First-principles data

We ran HSE06 on an O dangling bond, one Si back-bond, near the SiO2/Si(110) interface (5.7 Å into the amorphous SiO2 from interface 1, total charge 0, reaction: O-H + H′2 → O-H′ + HH′) (remark: one path at one site in one model; this method missed its lab check) and found that its IS energy vs. isolated neutral passivated site + H2(g) is 0.09 eV, its transition-state energy E_TS referenced to the isolated neutral passivated dangling bond and H2(g) is 2.88 eV and its final-state energy minus the summed energies of the separate neutral passivated site and gas-phase H2 molecule is 0.09 eV.

When the activated complex of the gas-phase reaction in which SiHCl3 silylates PtCl2(CO)2 to yield Pt(SiCl3)Cl(CO)2 and HCl (step 1 of 2 on the singlet surface) is calculated with ωB97X-D3(BJ), the length of the Pt–Cl bond that is cleaved in the reaction is 2.42 angstrom, the Mayer bond order (MBO) of the Pt–Cl bond cleaved during the reaction is 0.67, the length of the H–Si bond that is cleaved in the reaction is 1.63 angstrom, the Mayer bond order (MBO) of the H–Si bond cleaved during the reaction is 0.68, the Pt-Si bond distance (bond that forms during the reaction) is 2.57 angstrom and the Mayer bond order of the new Pt–Si bond made by the reaction is 0.34.